{"compound": "trigonal In₃AlN₃P", "space_group": "P3m1", "system": "C atom occupying a N lattice site (C(N)) (next to 1 Al), 1 in 12", "method": "DFT-HSE06", "substitution energy [eV]": 2.34}
{"compound": "alpha-vanadia", "space_group": "Pmmn", "system": "Li atom occupying a vanadium lattice site (Li(V)), 1 in 8", "method": "N12", "remark": "doubtful: it includes the strain energy of another functional's geometry", "substitution energy [eV]": 5.70}
{"compound": "Pd2CuAl4", "space_group": "P4/mmm", "system": "Ga substituting for Al, 1 in 16", "method": "DFT-PBEsol", "substitution energy [eV]": 0.36}
{"compound": "pyrochlore gadolinium stannate", "system": "C atom occupying an O lattice site (C(O)) (next to 4 Gd), 1 in 28", "method": "DFT-r2SCAN", "substitution energy [eV]": 10.00}
{"compound": "kesterite-type CZTSe", "system": "I atom occupying a Se lattice site (I(Se)), 1 in 20", "method": "r2SCAN+D3(BJ)", "remark": "doubtful", "substitution energy [eV]": 0.77}
{"compound": "alpha-gallia", "system": "Ge atom occupying an O lattice site (Ge(O)), 1 in 24", "method": "DFT-PBEsol", "substitution energy [eV]": 7.94}
{"compound": "hexagonal titanium tungsten aluminum carbide TiW₂AlC₂", "space_group": "P6₃/mmc", "system": "Ga atom occupying an Al lattice site (Ga(Al)), 1 in 8", "method": "PET-OMat-S (machine-learned potential)", "substitution energy [eV]": 0.31}
{"compound": "Pb2SSe", "space_group": "Pm", "system": "Cl substituting for S (site 2 of 3), 1 in 6", "method": "vdW-DF", "remark": "doubtful: it includes the strain energy of another functional's geometry", "substitution energy [eV]": -0.36}